First-principles data

crystal & symmetry & case & method & result \\
\hline
Co1 Zn1 Zr1 & P31m & - & r²SCAN & density of states within about 0.4 eV of the Fermi level 0.832 states/eV per atom \\
Mn1 N2 W1 & P63/mmc & tungsten-site chromium, 1 of 8 replaced & optPBE-vdW & density of states within about 0.4 eV of the Fermi level 0.463 states/eV per atom; spin polarisation near the Fermi level -4.94 %; largest spin moment on one atom 2.250 μB \\
AuAg2Sn & I-4m2 & Pt substituting for Ag (site 1 of 2), 1 in 16 & r²SCAN & density of states within about 0.4 eV of the Fermi level 0.222 states/eV per atom \\
Mg3RuRh2Sn3 & P-62m & neutral Mg interstitial, 27-atom cell & GGA-PBEsol & density of states within about 0.4 eV of the Fermi level 0.440 states/eV per atom \\